tantalum diffusing through bulk copper was studied in RPBE (remark: the same calculation in r2SCAN missed its lab check), where its energy of the substitutional Ta above the most stable state of Ta there equals 0.00 eV and its energy of the pair of substitutional Ta and a vacancy on Cu sites above the most stable state of Ta there equals 0.97 eV.